First-principles data

At the r2SCAN+SOC level, PtPdH6 in R-3, no. 148 (-1.6% biaxial strain in the (10-10) plane) shows a density of electronic states g(E) within roughly 0.2 eV on either side of the Fermi level of 0.129 states/eV per atom, a strain energy of 1.061 meV atom⁻¹ and an average in-plane stress (σxx + σyy)/2 (tensile > 0) of -1.248 GPa.

At the HSE06 level, Nb3Pd2 in I4/mmm shows a density of electronic states g(E) within roughly 0.2 eV on either side of the Fermi level of 0.614 states/eV per atom.